DFT results

Calculations on As$_{2}$Ni$_{7}$Sb$_{2}$V [I4/mmm, #139] with r2SCAN yield a resistivity times mean free path along worst axis of 85.5 ×10⁻¹⁶ Ω m² and a spin polarisation of current of -10 %.
With r2SCAN, we obtain for ZnAl3 [R-3m] a field gradient Vzz (Zn) of -2.02 ×10²¹ V/m², a field gradient's asymmetry (Zn) of 0.00, a quadrupole coupling size (Zn) of 5.95 MHz and a highest NQR line (Zn) of 1.79 MHz.
With r2SCAN, we obtain for Ra2CaPtO6 [Fm-3m] a volume of 15.2 Å³/atom.
Calculations on B$_{3}$NiTa$_{3}$ [Cmcm, #63] with r2SCAN yield a states at the Fermi level of 0.47 per eV per atom.
Calculations on Al$_{6}$PtSi$_{2}$ [P$\bar{6}$2m, #189] with r2SCAN yield a plasma frequency of 5.51 eV, a rms Fermi velocity of 9.06 ×10⁵ m/s, a resistivity times mean free path of 16.1 ×10⁻¹⁶ Ω m², a lowest plasma frequency of 4.39 eV, a highest plasma frequency of 7.26 eV and a resistivity times mean free path along best axis of 9.95 ×10⁻¹⁶ Ω m².
With r2SCAN+rVV10, we obtain for KSnAsS5 [Pbam] a gap slope with pressure of -12.3 meV/GPa, a calculated gap slope with log volume of 0.25 eV, a calculated least direct gap slope with log volume of 0.34 eV and a hydrostatic bulk modulus of 20.7 GPa.
Calculations on FeNb$_{3}$Ru$_{2}$ [Cmmm, #65] with r2SCAN yield a volume of 15.5 Å³/atom.
Calculations on Sr3MgIn [Cmcm] with r2SCAN yield a unscreened plasma energy of free electrons of 2.44 eV, a least unscreened plasma energy over polarisations of 2.35 eV, a lowest plasmon of 9.38 eV, a plasmonic quality −ε1/ε2 at 633 nm of 0.79, a sunlight absorbed by an opaque piece of 37 % and a daylight through a 10 nm film of 44 %.
With r2SCAN, we obtain for C$_{2}$STe$_{3}$Y$_{6}$ [C2/m, #12] an energy of formation of -1.40 eV/atom.
Calculations on Ni$_{2}$RhV [Pmmn, #59] with r2SCAN yield an interband ε2 (0.5 eV) of 77, an interband ε2 (0.75 eV) of 61, an interband ε2 (1 eV) of 54, an interband ε2 (1.25 eV) of 59, an interband ε2 (1.5 eV) of 63 and an interband ε2 (2 eV) of 54.
Calculations on Ge$_{2}$S$_{6}$Sn [C2/c, #15] with HSE06 yield a calculated band gap of 2.81 eV.
Calculations on KAcPo2 [R-3m] with r2SCAN+rVV10 yield a field gradient Vzz (Po) of 0.74 ×10²¹ V/m² and a field gradient's asymmetry (Po) of 0.00.
With r2SCAN, we obtain for HfRhCu [Cmcm] a resistivity times mean free path along worst axis of 15.1 ×10⁻¹⁶ Ω m².
With r2SCAN+rVV10, we obtain for As$_{2}$K$_{2}$P [Fmmm, #69] a gap slope with pressure of 10.8 meV/GPa, a calculated gap slope with log volume of -0.19 eV, a calculated least direct gap slope with log volume of -0.31 eV and a hydrostatic bulk modulus of 17.9 GPa.
Calculations on C$_{18}$H$_{34}$MnN$_{4}$O$_{14}$ [P$\bar{1}$, #2] with r2SCAN+rVV10 yield a volume of 8.9 Å³/atom.
Calculations on PHS2 [Pna21] with r2SCAN+rVV10 yield an energy above hull of 27 meV/atom, a cohesive energy of 3.18 eV/atom and a density of 2.04 g/cm³.
Calculations on AgCl$_{6}$Li$_{2}$Mn [P1, #1] with r2SCAN+U yield a plasma frequency of 0.96 eV, a rms Fermi velocity of 2.28 ×10⁵ m/s, a resistivity times mean free path of 126 ×10⁻¹⁶ Ω m², a lowest plasma frequency of 0.77 eV, a highest plasma frequency of 1.10 eV and a resistivity times mean free path along best axis of 98.6 ×10⁻¹⁶ Ω m².
Calculations on MnSiS4 [C2/m] with r2SCAN+rVV10 yield a mean spins with what they induce (Mn) of 3 μB.
Calculations on CuPd$_{4}$Sb$_{3}$Sr$_{2}$ [P$\bar{4}$m2, #115] with r2SCAN yield an interband ε2 (0.5 eV) of 46, an interband ε2 (0.75 eV) of 25, an interband ε2 (1 eV) of 21, an interband ε2 (1.25 eV) of 14, an interband ε2 (1.5 eV) of 14 and an interband ε2 (2 eV) of 12.
Calculations on Br$_{6}$CaLiU [P$\bar{3}$1c, #163] with r2SCAN+U yield a volume of 31.6 Å³/atom.
Calculations on Hf3Cu4Ge2 [P-62m] with r2SCAN yield a mean Bader basin volume (Hf) of 14.3 Å³, a mean Bader basin volume (Cu) of 14.1 Å³ and a mean Bader basin volume (Ge) of 19.7 Å³.
With r2SCAN, we obtain for B$_{2}$BeLi$_{2}$O$_{5}$ [C2/c, #15] an electron density of states mass of 0.71 m_e, an effective density of conduction states at 300 K of 1.5e+19 per cm³, a distance to the next conduction band of 0.93 eV, a hole mass of 5.5 m_e, a hole density of states mass of 9.4 m_e and an effective density of valence states at 300 K of 7.2e+20 per cm³.
With r2SCAN, we obtain for La3Ir4Zn4 [Immm] an electrons per atom (filled shells, La 5d) of 2.4, a band centre from the Fermi level (filled shells, La 5d) of -2.92 eV, an electrons per atom (filled shells, La 4f) of 0.2, a band centre from the Fermi level (filled shells, La 4f) of -1.89 eV, an electrons per atom (filled shells, Ir 5d) of 8.3 and a band centre from the Fermi level (filled shells, Ir 5d) of -2.27 eV.
Calculations on CaMnZnP [P4/nmm] with r2SCAN yield a largest spin moment within a sphere of 3.41 μB.